Simulation summary

| crystal | symmetry | system | method | remark | result |
|---|---|---|---|---|---|
| Al(CH3)I2(a) → AlI2(a) + CH3(a), Al3Sc(111), Al/Sc termination | - | - | optB88-vdW//rev-vdW-DF2 | this method puts whole depositions too far uphill | energy change of the surface reaction, each species adsorbed on its own 0.44 eV |
| cubic RuTi | Pm-3m, #221 | vacancy-assisted cobalt migration, Ru-site species + V_Ru pair, chemical-potential range cut off by elemental precipitation or spontaneous vacancies, stability against other compounds not imposed | r²SCAN | this method missed its lab check; an upper bound; diffusion in real samples may be far faster | activation energy of diffusion with equilibrium vacancies, Ru-rich 7.06 eV; activation energy of diffusion with equilibrium vacancies, Ti-rich 5.36 eV |
| amorphous SiO2 with 4.1×10¹⁴ OH/cm² | - | reaction O-H* + GaCl3 → O-GaCl2* + HCl, surface cell area 1.45 nm² | r2SCAN+rVV10 | one patch of a glass that a learned potential made; the reference surface relaxed to a lower form; the slab has a lower form | qB(reacting Ga, TS) from Bader charge analysis 1.79 e; qB(reacting Cl, TS) from Bader charge analysis -0.48 e |
| α-AlF3(01-12) carrying one AlF3 adspecies | - | reaction Al* + F* + HCl(g) → AlCl* + HF(g) at the added Al atom (originally bonded to 5 F), 1.92 nm² supercell | ωB97M-V//r2SCAN+rVV10 | not checked against measurements | reaction energy of ligand uptake 0.29 eV |
| uncovered (111) face of CoSi2 with a terminal silicon–cobalt–silicon trilayer | - | C atom (in C4CoO4; bonded to O and Co, and to Co and Si of the surface) of reacted Co2(CO)8 (split into 2 × C4CoO4 (on Co and Si)), coverage 0.91 × 10¹⁴ cm⁻² | RPBE ΔSCF on r2SCAN+rVV10 geometries | its lab check passed, but had no case like this; other products may be lower | C 1s core-level binding energy relative to EF (calibrated against one experimental peak) 285.41 eV |
| WF6 + AlCl3 → WClF5 + AlCl2F (gas-phase ligand exchange) | - | - | CCSD(T)//ωB97X-D3(BJ) | not checked against measurements; a lower saddle may exist; its basis overbinds saddles with such heavy atoms, so the barrier is probably too low | singlet TS enthalpy at 298 K with respect to the isolated reactants (step 1 of 2) 5.6 kJ/mol |
| gas-phase abstraction reaction of Al(C2H5)3 with CH3 to give Al(CH3CH)(C2H5)2 and CH4 | - | - | transition-state theory with Eckart tunneling on r2SCAN-D4//ωB97X-D3(BJ) | - | log10 of the bimolecular rate constant in cm³/(molecule·s) at 100 °C (high-pressure limit) -14.9; log10 of the bimolecular rate constant in cm³/(molecule·s) at 200 °C (high-pressure limit) -14.4; log10 of the bimolecular rate constant in cm³/(molecule·s) at 300 °C (high-pressure limit) -14.1; log10 of the bimolecular rate constant in cm³/(molecule·s) at 400 °C (high-pressure limit) -13.8 |
| I41/amd TiO2 (anatase) as a freestanding (100) slab 8 cation layers thick | - | (2×1) surface cell of 72 Å², 2 NH3 adsorbed per side | r2SCAN+rVV10 | not checked against measurements | mean Bader charge of the cations in cation layer 1, counted inward from the surface and averaged over the two faces 2.30 e; mean Bader charge of the cations in cation layer 2, counted inward from the surface and averaged over the two faces 2.33 e; mean Bader charge of the cations in cation layer 3, counted inward from the surface and averaged over the two faces 2.36 e; mean Bader charge of the cations in cation layer 4, counted inward from the surface and averaged over the two faces 2.36 e |
| diamond-structure Ge (Fd-3m) in which Sn replaces 0.463% of the atoms (N_Sn = 2.0×10²⁰ cm⁻³) | - | periodic arrangement of neutral dopant atoms, undoped bulk r2SCAN cell dimensions, without spin-orbit coupling, E_CBM evaluated at L | LAK on r2SCAN geometries | not checked against measurements | Γ-valley energy relative to the conduction band minimum in the undoped host 0.032 eV; doping-induced shift of the Γ valley relative to the conduction band edge 0.000 eV; CBM-referenced energy of the pristine host's conduction valley at 0.81 of the Γ→X path 0.301 eV; doped-minus-undoped energy of the conduction valley at fraction 0.81 along Γ–X, each referenced to its own band edge -0.006 eV |
| C2H5* → CH3CH* + H* on Ru(10-11) | - | - | RPBE//rev-vdW-DF2 | - | forward activation barrier from the adsorbed reactant 0.28 eV |
| gas-phase dissociation WCl5(PMe3)⁺ → WCl4(PMe3)⁺ + Cl | - | - | ωB97M-V//ωB97X-D3(BJ) | not checked against measurements; far from the other functionals | energy change on dissociation at 0 K 2.09 eV |
| am-HfO2 with 6.7 F per nm² of surface | - | reaction Hf(Me2amd)* + F* + H(Me2amd)(g) → Hf(Me2amd)2* + HF(g) (Me2amd = N,N'-dimethylacetamidinate) at a top Hf atom (originally bonded to 5 F and 1 O), 1.19 nm² supercell | r2SCAN+rVV10 | not checked against measurements; a state may be metastable; crowded by its periodic images; one patch of a glass that a learned potential made; the surface is metastable, as it has a lower form | reaction energy of ligand uptake 0.25 eV |
| CpH adsorbed on Mo(111) | - | - | r2SCAN+rVV10//rev-vdW-DF2 | the same calculation in rev-vdW-DF2 missed its lab check on binding energies | harmonic-oscillator adsorption free energy at 10 Pa, 200 °C -1.28 eV; harmonic-oscillator adsorption free energy at 10 Pa, 300 °C -1.00 eV; harmonic-oscillator adsorption free energy at 10 Pa, 400 °C -0.72 eV |
| HfO2/SiO2 on Si(110) | - | O atom (bonded to 1 Si at 1.62 Å and 2 Hf at 2.14 to 2.17 Å; 0.5 Å into the amorphous HfO2 from the SiO2/HfO2 interface nearest the channel's upper face) in a stack | r2SCAN ΔSCF on HSE06 geometries | atoms' shifts narrowly missed their lab check; one small model of the interface; includes this model's interface dipole | ΔEB(O 1s) relative to the average inside the amorphous SiO2 on the upper channel face -0.54 eV |
| B20 CoSi | - | In_Si defect | GGA-PBEsol | not checked against measurements | lowest eigenvalue of the elastic dipole tensor (positive for lattice expansion) 12.7 eV; intermediate eigenvalue of the elastic dipole tensor (positive for lattice expansion) 12.7 eV; highest principal component of the elastic dipole tensor, P_max (positive for expansion of the host) 18.4 eV |
| a shorted capacitor of tetragonal (P4mm) BaTiO3 (001) between Cr(001) electrodes | - | 17 cation planes thick, ending in TiO2, bcc Cr strained to fit the film, abrupt single-domain model | r2SCAN+rVV10 | this method missed its lab check; sensitive to spin; carriers spilled into the film in r2SCAN+rVV10, so barriers and fields reflect a pinned band edge, not the interface; includes any change in the interface's bonding | switching-induced shift of the electron injection barrier (P away from minus toward the electrode) 0.64 eV; ferroelectric modulation of the electron barrier height after scaling to a thick film (polarisation away from minus towards the electrode) 0.93 eV; effective screening length 0.119 Å |
| In-Ga-Zn oxide (amorphous, 1:3:2 metal atomic ratio) | - | Zn atom (bonded to 4 O at 1.92 to 2.02 Å), sample 3, generated by quenching, no defect introduced | HSE06 on r2SCAN geometries | such values missed their lab check; a learned potential made the glass; the sign means little, as η is near 1 | C_Q(⁶⁷Zn) -14.9 MHz |
| gas-phase electron-impact dissociative ionization TeO + e⁻ → Te⁺ + O + 2e⁻ | - | - | PBE0-D3(BJ)//ωB97X-D3(BJ) | not checked against measurements | thermodynamic energy threshold E_thr at 0 K 12.67 eV |
| rutile TiO2 supercell (8 formula units) containing 1 oxygen vacancy and 2 Al substituting for Ti | - | (110) film with in-plane lattice fixed to MoO2, most favorable arrangement found, P1 symmetry, a ≤ b in the ideal rutile frame | GGA-PBEsol | not checked against measurements; the cell is polar, so this may be a frozen ferroelectric's response; undoped rutile TiO2 comes out much too soft; includes local shifts around the defects | ionic polarization calculated from formal charges 11.6 μC/cm2 |
| non-crystalline In-Zn oxide of metal composition In:Zn = 5:1 | - | O atom (bonded to 5 In at 2.18 to 2.41 Å), sample 1, generated by quenching, no defect introduced | r2SCAN with semicore states | such values missed their lab check; a learned potential made the glass | C_Q(¹⁷O) 2.27 MHz |
| hexagonal NiPPd | P-62m, #189 | crystal structure from r2SCAN | r2SCAN+SOC + Boltzmann transport with a constant relaxation time | the same calculation in r2SCAN missed its lab check on Hall coefficients for a constant mean free path; a component's sign depends on the scattering that is assumed | ordinary RH at 295 K (H ∥ a, low-field limit, negative if electron-like) 2.05 ×10⁻¹⁰ m³/C; 295 K low-field ordinary Hall coefficient (B along c, electrons negative, holes positive) -0.982 ×10⁻¹⁰ m³/C; orientation-averaged normal Hall coefficient at 295 K (low field, negative for n-type conduction) 1.04 ×10⁻¹⁰ m³/C |
| *MoBr3 → *MoBr2 + *Br on t-MoSi2(112) (tetragonal phase, Si-terminated) | - | - | rev-vdW-DF2 | - | Mo-Br bond length in the transition state (breaking bond) 2.92 Å; transition-state imaginary-mode wavenumber with immobile slab atoms, sign dropped 29 cm-1; q_Bader(ads) at the TS -1.16 e; ZPE(TS) − ZPE(reactant state) -0.01 eV |
| Si(100)-(2×1) with the dangling bond of every dimer atom saturated by one H | - | Si atom (in SiH3; bonded to 3 H, and to Si of the surface) of the adsorbed product of the step Si-H* + SiH3(NiPr2) → Si-SiH3* + HNiPr2, coverage 0.85 × 10¹⁴ cm⁻² | r2SCAN ΔSCF on r2SCAN+rVV10 geometries | not checked against measurements; the product may have lower forms | Si 2p3/2 binding energy shift relative to Si bonded to 3 H and N in gas-phase SiH3(NiPr2) -1.61 eV; initial-state part of the Si 2p3/2 shift (relative to Si bonded to 3 H and N in gaseous SiH3(NiPr2)) 0.38 eV; final-state (screening) part of the Si 2p3/2 shift (relative to Si bonded to 3 H and N in gaseous SiH3(NiPr2)) -1.99 eV |
| isolated neutral Ge–Ru diatomic system | - | zero of energy at infinitely separated atoms, lowest electronic state obtained | scalar-relativistic LDA | not checked against measurements | pair potential V(r) at r = 0.7 Å 631.4 eV; pair potential V(r) at r = 0.8 Å 380.4 eV; pair potential V(r) at r = 0.9 Å 236.8 eV; pair potential V(r) at r = 1 Å 148.4 eV; pair potential V(r) at r = 1.1 Å 92.38 eV; pair potential V(r) at r = 1.2 Å 56.37 eV |
| amorphous Al2O3 on amorphous SiO2 | - | added F atom (bonded to 1 Si at 1.63 Å and 1 Al at 2.02 Å with an angle of 121°; 0.3 Å into the amorphous Al2O3 from the interface) at an O vacancy with added F (charge +1; 0.3 Å into the amorphous Al2O3 from the interface) in a stack | PBEsol ΔSCF on HSE06 geometries | atoms' shifts narrowly missed their lab check; one small model of the interface; includes a wider rearrangement of the stack | binding energy (BE) of fluorine 1s electrons referred to the top of the valence band of amorphous Al2O3, calibrated using one measured line 686.66 eV |
| a-InGaZnO4 (low density, 5.24 g/cc) | - | O atom (neighbours Ga at 1.80 Å (which has 4 O), Zn at 1.92 Å (4 O), Zn at 1.94 Å (2 O); 2.68 Å from the defect) at an O vacancy (charge 0; the missing O was bonded to 1 Ga and 2 Zn; nearest metals Zn at 1.4 Å, Zn at 1.6 Å, Ga at 1.6 Å, Zn at 3.5 Å and Ga at 3.6 Å) | r2SCAN with half a core hole | such values missed their lab check; a learned potential made the glass | oxygen K-edge absorption threshold shift ΔE relative to the same atom in the absence of the defect -0.47 eV; ΔE_centroid (O K-edge XAS, relative to the same atom without the defect) -0.04 eV |
| gaseous Zn(NEt2)2⁺ | - | doublet, cation of: bis(diethylamido)zinc | ωB97X-D3(BJ) | - | length of the shortest bond between central Zn and ligand N 1.785 Å; longest Zn–N distance from the central atom to a ligand 1.920 Å; bond angle ∠(N–Zn–N) 180 deg |
| Ge-H bond cleavage in GeH(SiH3)F-H (SiGe cluster model) by aqueous HF2⁻ | - | 3 added explicit waters, c(etchant) = 1 mol/L, along the associative path | DLPNO-CCSD(T)/CBS//B3LYP-D4 plus ωB97M-V/SMD solvation | this method missed its lab check; ωB97M-V's barriers for Ge and SiGe are far above those from measured etch rates | maximum Gibbs energy rise from the reactants or any minimum to a later transition state at 25 °C 134.3 kJ/mol; base-10 logarithm of the per-bond Eyring rate in s⁻¹ at 25 °C and an etchant concentration of 1 mol L⁻¹ -10.7 |
| oxygen vacancy (V_O) close to the interface between amorphous SiO2 and amorphous InGaZnO4 (model 2) | - | 1.8 Å into the amorphous SiO2 from interface 2, total charge +2, reaction: H in the O vacancy + H on a nearby anion → the vacancy + H2 | r2SCAN + transition-state theory with a kT/h prefactor | one path at one site in one model; not checked against measurements | base-10 logarithm of the zero-point-corrected forward rate in s⁻¹ at 125 °C -5.0; base-10 logarithm of the zero-point-corrected forward rate in s⁻¹ at 400 °C 2.5; common logarithm of the zero-point-corrected back-reaction rate in s⁻¹ at 125 °C -2.1; common logarithm of the zero-point-corrected back-reaction rate in s⁻¹ at 400 °C 4.2 |
| gaseous MoO2ClI | - | name: chloroiododioxomolybdenum | ωB97M-V without VV10//ωB97X-D3(BJ) | - | μ 1.43 D |
| hexagonal MoP | P-6m2, #187 | freestanding (0001) thin film (t = 1.75 nm), 11-atomic-layer slab, Mo termination on both surfaces, ordered H overlayer adsorbed on the upper one at a coverage of 5.5 atoms/nm² | RPBE on rescaled r2SCAN geometries | not checked against measurements | adsorption energy per H atom relative to ½ H2 (negative = bound, no ZPE) -0.65 eV |
| Cu self-diffusion along the Σ7 (111) twist grain boundary in fcc Cu | - | - | RPBE | the same calculation in r2SCAN missed its lab check | Q = E_f + Em along [3-2-1] (E_f = 0 if no defect must form) 1.21 eV; Q = E_f + Em along [14-5] (E_f = 0 if no defect must form) 1.21 eV; change in diffusion activation energy from bulk to boundary (direction of lowest activation energy) -0.48 eV |